Task: estimate the rev-vdW-DF2//r2SCAN+rVV10 result for the reaction [CH3O3S]* + HfCl4 → Cl* + [CH3O3S]HfCl3* at a full inhibitor layer of methanesulfonic acid (bound by MeSO3H → CH3SO3* + ½ H2; 5.7 per nm²), less one molecule per cell, on clean (0001) surface of ruthenium (lateral cell area: 1.57 nm²) (remark: not checked against measurements; the top may be a constrained point on the way into the layer).
Answer: apparent barrier (transition state vs. separated reactants) -0.35 eV

Task: estimate the r2SCAN result for an O atom (bonded to 2 In, 1 Ga and 1 Zn; 3.01 Å from the defect) at an O vacancy holding two H (charge 0; as two H on metals; the missing O was bonded to 2 In and 1 Ga; nearest metals Ga at 1.9 Å, In at 2.0 Å, In at 2.5 Å, Zn at 3.1 Å and Ga at 3.4 Å) in amorphous InGaZnO4 (cooled at 3 K/ps) (remark: not checked against measurements; a learned potential made the glass; with the core hole its sign may differ).
Answer: initial-state contribution to the O 1s binding energy shift from the average over O atoms in the defect-free film 0.37 eV and O 1s BE shift (initial state only, same atom, defective minus pristine) -0.19 eV

Task: estimate the ωB97M-V//PBE0-D3(BJ) result for the gas-phase reaction TaO(NMe2)3 → TaO(NMe2)2 + NMe2 (remark: not checked against measurements).
Answer: ΔH_diss(298 K) of the bond 379.1 kJ/mol, reaction free energy at 298 K and 1 bar 321 kJ/mol, reaction free energy at 500 K and 1 bar 280 kJ/mol and reaction free energy at 700 K and 1 bar 241 kJ/mol

Q: What does r2SCAN ΔSCF on r2SCAN+rVV10 geometries give for an O atom (in C3H9OSi; bonded to C and Si, and to Al of the surface) of reacted SiMe3(OMe) (split into C3H9OSi (on Al and O) and CH3 (on Al)) on clean α-Al2O3(0001) surface (surface coverage 0.73 nm⁻²) (remark: its lab check passed, but had no case like this; other products may be lower)?
A: The oxygen 1s ionisation energy referred to the adsorbate-free surface's vacuum level after calibration against a single measured line is 538.61 eV, the ΔEB(O 1s) relative to the substrate line is 3.27 eV, the O 1s CLS in the initial-state approximation, relative to the substrate peak is 2.68 eV and the final-state term of ΔEB(O 1s) relative to the substrate peak is 0.59 eV.

Task: estimate the ωB97M-V/SMD//B3LYP-D4 with no outer waters result for aqueous [Co(NH3)4(H2O)2]²⁺ (octahedral, quartet).
Answer: HOMO energy -9.404 eV, energy of the lowest unoccupied molecular orbital (which may be diffuse) 0.564 eV, ΔE_solv (continuum model) -815.7 kJ/mol and dipole moment relative to the centre of mass 3.21 D

Task: estimate the r2SCAN+rVV10 result for a shorted capacitor of polar (Pca21) Hf0.5Zr0.5O2 (001) between Ti-ended TiN(111) electrodes (8 cation planes thick, ordered alloy, rock-salt TiN strained to fit the film, abrupt single-domain model, polarization counted from cubic fluorite, with 1/6 O removed for each outermost cation at its top interface, polarized toward the top interface, planes counted from the interface that the polarization points away from) (remark: not checked against measurements).
Answer: plane-resolved DOS at E = EF in cation plane no. 7 0.11 per eV per cation and plane-resolved DOS at E = EF in cation plane no. 8 0.38 per eV per cation

Task: estimate the r2SCAN result for hexagonal SiSn3Zr5 [P6_3/mcm, #193].
Answer: lattice parameter along the a axis 8.679 Å and unit-cell edge length c 5.875 Å

Q: What does r2SCAN+rVV10 give for titanium-doped tetragonal-phase ZrO2 (P42/nmc), doping level 6.25% of cation sites (lattice-matched to the polar phase's (001) plane under 0% biaxial strain, own minimum-energy orientation, cation disorder from a single Zr30Ti2O64 SQS)?
A: The mean atomic charge of Ti from Bader analysis is 2.34 e, the mean atomic charge of Zr from Bader analysis is 2.69 e and the mean atomic charge of O from Bader analysis is -1.34 e.

Task: estimate the ωB97M-V/SMD//B3LYP-D4 with 12 explicit outer waters result for aqueous-phase [Zn(NO2)(H2O)4]+ (octahedral, singlet, ligand bound by 2 O; ligand, in any protonation state: nitrite).
Answer: total IAO charge on the outer water molecules 0.48 e

Q: What does B2GP-PLYP-D3(BJ)//ωB97X-D3(BJ) give for gaseous CrS2 (name: chromium disulfide) (remark: not checked against measurements)?
A: The anion VDE is 4.12 eV.

Task: estimate the rev-vdW-DF2 result for the reaction RhF* → Rh* + F* on Al/Rh-terminated RhAl(110) (remark: this method puts whole depositions too far uphill).
Answer: reaction energy E_rxn, non-interacting separate adsorbates -0.54 eV

Q: What does harmonic transition-state theory on optB88-vdW//rev-vdW-DF2 give for the reaction CH2NC(CH3)NC* → CH3CNCH2* + CN* on Ni-terminated δ-Ni2Si(100) (axes b < a < c) (remark: the same calculation in rev-vdW-DF2 missed its lab check on barriers)?
A: The log10 of the rate constant of the forward reaction in s⁻¹ at 200 °C is 6.6, the log10 of the rate constant of the forward reaction in s⁻¹ at 300 °C is 7.8, the log10 of the rate constant of the forward reaction in s⁻¹ at 400 °C is 8.6 and the lg(k_rev/s⁻¹) at 300 °C, site-normalised, unit coverages is 3.0.

Task: estimate the r2SCAN+rVV10//rev-vdW-DF2 result for atomic Ni adsorbed on Al/Ni-terminated NiAl(110) precovered with 6.4 CH per nm² (simulation cell of 0.94 nm² in the surface plane) (remark: the same calculation in rev-vdW-DF2 missed its lab check on clean surfaces; the layer rearranges into a lower form than its reference).
Answer: formation energy against Ni(s) 0.35 eV and adsorption energy difference from the bare surface (positive if weaker) -0.85 eV

Task: estimate the scalar-relativistic LDA result for an isolated pair of neutral Ni and Pd atoms (lowest electronic state found, relative to the separate atoms) (remark: not checked against measurements).
Answer: pair interaction energy at an interatomic distance of 0.3 Å 8155.7 eV, pair interaction energy at an interatomic distance of 0.35 Å 5475.7 eV, pair interaction energy at an interatomic distance of 0.4 Å 3793.8 eV, pair interaction energy at an interatomic distance of 0.45 Å 2718.6 eV, pair interaction energy at an interatomic distance of 0.5 Å 1991.7 eV and pair interaction energy at an interatomic distance of 0.6 Å 1038.7 eV

Q: What does RPBE on r2SCAN geometries give for Ga on Si's site at the stacking fault on (110) in MoSi2 [I4/mmm] (with a shift of 1/4[1-11]) (remark: not checked against measurements)?
A: The segregation energy at the site closest to the fault plane (negative = bound) is -0.089 eV.

Task: estimate the r2SCAN result for interstitial O complexed with Sn replacing Hf in baddeleyite-type hafnium dioxide (defect charge of +2).
Answer: Bader charge of one O atom 3.6 Å from the defect center -1.33 e, Bader charge of one O atom 3.8 Å from the defect center -1.35 e and Bader charge of one O atom 4.6 Å from the defect center -1.33 e

Task: estimate the r2SCAN+rVV10 result for Ruddlesden-Popper Sr3Ti2O7 with 4 Ca for Sr in 2 formula units (lowest arrangement found, stress-free, space group Cmc21) (remark: not checked against measurements).
Answer: relative contribution of O orbitals to the VB edge 0.96 and Ti contribution to the conduction band minimum 0.93

Task: estimate the HSE06 result for diffusion of interstitial Ar in beta-gallia (path: the lowest for long-range travel along one line, charge 0) (remark: not checked against measurements).
Answer: migration energy ΔEm 0.32 eV, migration volume ΔVm = ∂Em/∂P 0.5 Å3, slope of migration energy vs. tensile biaxial strain in the (001) plane -10 meV/% and strain sensitivity of the diffusion (migration) barrier, ∂Em/∂ε, uniaxial stress along [100], tension positive 2 meV/%

Task: estimate the ωB97M-V//ωB97X-D3(BJ) result for the gas-phase dissociation GaMe(NH2)2⁻ → GaMe(NH2)⁻ + NH2 (remark: not checked against measurements; the ion is at best metastable).
Answer: energy change on dissociation at 0 K 2.32 eV

Task: estimate the optB88-vdW//rev-vdW-DF2 result for Si2H6(ads) → SiH3SiH2(ads) + H(ads) on Rh(111) at a Cl precoverage of 4.0 nm⁻² (simulation cell of 1.01 nm² in the surface plane) (remark: the same calculation in rev-vdW-DF2 missed its lab check on clean surfaces' barriers; it may split as it lands; the saddle is mainly another motion than the bond's breaking).
Answer: transition-state energy relative to the adsorbed reactant 0.03 eV

Q: What does transition-state theory on rev-vdW-DF2//r2SCAN+rVV10 give for the reaction Mo(cht)(CO)3 → Mo(cht)(CO)2* + CO (Mo(cht)(CO)3 = tricarbonyl(cycloheptatriene)molybdenum) at a full inhibitor layer of acetic acid (bound by AcOH + NH2* → C2H3O2* + NH3; 4.3 per nm²), less one molecule per cell, on NH2/NH-terminated amorphous Si3N4 (4.3 NH2/nm², 4.3 NH/nm²) (1.16 nm² periodic slab, gas held at 10 Pa) (remark: not checked against measurements; its edge-sharing tetrahedra may be unusually reactive; one patch of a glass that a learned potential made; the slab has a lower form; with estimated vibrations)?
A: The log10 of the first-order rate constant for reaction of the adsorbed species, in s⁻¹, at 250 °C is -4.8.

Task: estimate the PW6B95-D3(BJ)//ωB97X-D3(BJ) result for the homogeneous gas reaction Al(CH3)2Cl + SiF2 → Al(SiClF2)(CH3)2 (bond insertion).
Answer: reaction enthalpy ΔHr (298 K) -65.8 kJ/mol

Task: estimate the r2SCAN ΔSCF on r2SCAN+rVV10 geometries result for a surface Zr atom (bonded to 6 O, and to Xe of the adsorbate; 1.2 Å below the adsorbate-free surface's top heavy atom) beside reacted XeF2 (split into Xe (on Zr) and 2 × F (on Zr)) on bare (-111) surface of monoclinic ZrO2 (surface coverage 0.75 nm⁻²) (remark: its lab check passed, but had no case like this; its calibration, in a metal, may not carry over; other products may be lower; less sure for a transition metal in a compound).
Answer: zirconium 3d5/2 ionisation energy referred to the adsorbate-free surface's vacuum level after calibration against a single measured line 186.83 eV

Q: What does r2SCAN ΔSCF on HSE06 geometries give for an O atom (bonded to 2 Si at 1.62 to 1.65 Å with an angle of 140°; 3.3 Å from the defect's centre; 1.0 Å into the amorphous SiO2 from the Si/SiO2 interface at the channel's lower face) at a Si dangling bond (backed by three Si) (charge 0; spin moment 1 μB; 0.7 Å into the Si from the Si/SiO2 interface at the channel's lower face) in a stack of Al-doped HfO2/SiO2 on Si(001) (remark: atoms' shifts narrowly missed their lab check; one small model of the interface; the mean of any spin-split line)?
A: The O 1s XPS chemical shift from the mean line inside the amorphous SiO2 on the top face of the channel in the defect-free stack is -0.65 eV.

Task: estimate the ωB97M-V//ωB97X-D3(BJ) result for the gas-phase dissociation TeMe(SMe) → TeMe + SMe (remark: not checked against measurements).
Answer: BDE(0 K) 2.09 eV

Q: What does RPBE + defect scattering theory give for a substitutional Ge impurity in cubic aluminium [Fm-3m, #225]?
A: The specific residual resistivity (dilute limit) is 0.735 μΩ cm per at.%.

Q: What does rev-vdW-DF2//r2SCAN+rVV10 give for the reaction O-SiH2(NEt2)* + H2O → O-SiH2(OH)* + HNEt2 (co-reactant's ligand exchange; following O-H* + SiH2(NEt2)2 → O-SiH2(NEt2)* + HNEt2; the grafted Si is bonded to one O of the surface) on amorphous SiO2 surface bearing 4.1 OH groups per nm² (1.45 nm² slab cell) (remark: not checked against measurements; one patch of a glass that a learned potential made)?
A: The adsorption energy before reaction (negative if bound) is -0.39 eV and the energy of reaction between isolated reactants and isolated products is -0.23 eV.

Q: What does HSE06 on r2SCAN+rVV10 geometries give for 2H-MoS2 (P63/mmc) with 12.5% of the Mo atoms replaced by V (2.3×10²¹ cm⁻³) (layered bulk, neutral dopants in a periodic supercell, undoped r2SCAN+rVV10 lattice parameters, without SOC) (remark: not checked against measurements)?
A: The EV − EF (undoped host with the same number of holes in jellium) is 0.745 eV.

Q: What does B3LYP-D4/C-PCM give for the first intermediate in the aqueous cleavage of the Si-O bond of Si(OH)2-O in the ring Si(OH)2O(Si(OH)2O)2 (a cluster model of strained SiO2) by HF with H3O⁺ (3 further explicit waters, etchant at 1 mol/L, its parts already together, associative path; at this point: adduct)?
A: The Si-O bond distance (bond to the leaving group) is 1.677 Å, the Si–F bond distance (new bond) is 1.710 Å and the entering group–reaction centre–leaving group bond angle is 91 degrees.

Task: estimate the r2SCAN result for a C dangling bond with three Si neighbors and an added H atom near the polar 4H-SiC/SiO2 interface (C-face (000-1) 4H-SiC under study at interface 2 with SiO2, defect depth 0.9 Å in the 4H-SiC) (remark: one site in one model; a lower structure may be missing; the same calculation in HSE06 missed its lab check).
Answer: binding energy with respect to atomic H (positive = exothermic binding), q = 0 → 0 4.41 eV, energy released on capture of an isolated hydrogen atom from vacuum (EF − EV = 0 in 4H-SiC) 4.41 eV, energy gain on capture of a neutral H atom from vacuum (Fermi level at the centre of the 4H-SiC gap, positive if exothermic) 4.41 eV and binding energy relative to an isolated H atom with the Fermi level at the conduction band minimum of 4H-SiC (positive = bound) 3.26 eV

Q: What does rev-vdW-DF2 give for Cr substitutional at the S site of freestanding single-layer 2H-MoS2 (remark: a lower bound, as the guest's own compounds aren't counted; not checked against measurements)?
A: The energy of formation when neutral, molybdenum-rich, taking chromium from its bcc crystal is 2.91 eV and the energy of formation when neutral, sulfur-rich, taking chromium from its bcc crystal is 4.25 eV.

Task: estimate the r2SCAN ΔSCF on r2SCAN+rVV10 geometries result for a surface O atom (bonded to H and 3 La; donating an H bond to O; 0.4 Å above the adsorbate-free surface's top heavy atom) beside reacted MeOH (split into CH3O (on La) and H (on La and O)) on unfunctionalized (0001) face of hexagonal La2O3 (surface coverage 0.83 nm⁻²) (remark: its lab check passed, but had no case like this; other products may be lower; a little less sure, as it converged slowly).
Answer: oxygen 1s ionisation energy referred to the adsorbate-free surface's vacuum level after calibration against a single measured line 535.29 eV